- CsAgMoBr6 (C2): r2SCAN+U+rVV10 effective mass of holes in the b direction 4.1 m₀, hole effective mass at 3° from the normal to the bc plane 15 m₀
- C14H12CoN4O5 (No. 12): r2SCAN+rVV10 mh* (∥ layers) 8.4 m₀, hole density-of-states effective mass 6.9 m₀, effective density of states at the valence band edge at room temperature 4.5e+20 per cm³, energy separation to the next valence band of the same spin 0.11 eV, energy distance to the opposite-spin VBM 0.35 eV